Calculated properties

triclinic NiV2F12 (P-1) / r2SCAN+rVV10 / largest local magnetic moment (spin contribution): 1.754 Bohr magnetons
Sr2MgAu, film with its surfaces parallel to the (110) planes, thickness t ≈ 8 Å (ordered-cell indices), Ag substitution at the outermost Au sites / v2-sregTM (remark: doubtful) / electronic density of states near the Fermi level (within about 0.2 eV): 0.910 states/eV per atom
orthorhombic Co3NiAu2Cu2N2 (Fmmm) / SevenNet-0 (machine-learned potential) / E_f: 0.12 eV/atom
trigonal Pb2Sn4Se5Te (P3m1), In at the Sn position (site 2 of 4), substitution level 1/12 / r2SCAN+rVV10 (remark: doubtful) / substitutional energy: 0.03 eV
YHf2Rh3 (P4/mmm) / SevenNet-0 (machine-learned potential) / volume per atom: 18.6 Å3/atom
AlB2, film with its surfaces parallel to the (10-11) planes, ≈10-Å-thick layer / LDA / electronic density of states near the Fermi level (within about 0.2 eV): 0.100 states/eV per atom
monoclinic CsK3Mg2Pb2 (Pm) / TASK / calculated max. energy gap near E_F: 0.741 eV / calculated occupied-unoccupied gap: 0.741 eV
tetragonal LaPtAlSi2 (I4mm), (100) facet, d_slab = 8.7 Å / PBEsol / calculated E_g: 0.00 eV
Ca3Ga2Ge2 (Immm), neutral Ga interstitial, 35-atom cell, from the pure elements / PET-MAD-S 1.6 (machine-learned potential) / defect formation enthalpy ΔH_f: 1.76 eV
SrLaIr (P3m1), Gd substituting for La, 1 in 9 / mBEEF (remark: doubtful: it includes the strain energy of another functional's geometry) / substitutional energy: 0.41 eV
rhombohedral GaAl2B2As5 (R3m) / r2SCAN+D4 / volume per atom: 18.9 Å3/atom
La3AuZn2 (P4/mmm), (110) surface, 7.9 Å film / HISS / E_vac − E_F: 3.12 eV